At the PBE0 level, hexagonal Mn3Ge shows a volume of 16.3 Å3/atom. According to revPBE, L12 Zr3Al has an elastic tensor component C33 of 143 GPa, an elastic tensor component C44 of 72.2 GPa and an elastic tensor component C66 of 72.2 GPa.